Simulation summary

DFT (r2SCAN) run on Cu₂O₆Sr₃ (I4/mmm) finished: mean Bader basin volume (Sr) = 15.9 Å³, mean Bader basin volume (Cu) = 9.2 Å³, mean Bader basin volume (O) = 13.4 Å³
DFT (r2SCAN) run on CaTi4S8 (R-3m) finished: resistivity times mean free path along worst axis = 256 ×10⁻¹⁶ Ω m², spin polarisation of current = 13 %
DFT (r2SCAN) run on Co₆Sm₃Sn₅ (Immm) (remark: metallic, and in good metals electrons carry most of the heat) finished: bulk over shear modulus = 1.72, longitudinal sound speed = 4.33 km/s, transverse sound speed = 2.48 km/s, mean sound speed = 2.76 km/s, Debye temperature = 307 K, minimum lattice thermal conductivity = 0.72 W/(m K)
DFT (r2SCAN) run on AlPt₆Y (P4/mmm) finished: absorption of a small sphere in water (400 to 700 nm) = 11 μm²/μm³, absorption of a small sphere in water (700 to 1350 nm) = 4.4 μm²/μm³
r2SCAN+rVV10 run on C₁₁H₇BF₉N₃ (P2₁) finished: mean Bader basin volume (C) = 8.0 Å³, mean Bader basin volume (H) = 5.9 Å³, mean Bader basin volume (B) = 1.0 Å³, mean Bader basin volume (N) = 11.8 Å³, mean Bader basin volume (F) = 15.7 Å³
hybrid DFT (HSE06) run on Na₂Se₄Si (C2/m) finished: calculated least direct gap = 2.08 eV, calculated band gap with spin-orbit coupling = 1.74 eV
hybrid DFT (HSE06) run on F₄FeH (C2/c) finished: sizes of the largest moments within atomic spheres (Fe) = 4.12 μB
DFT (r2SCAN) run on AlRuY₄ (C2/c) finished: volume = 27.0 Å³/atom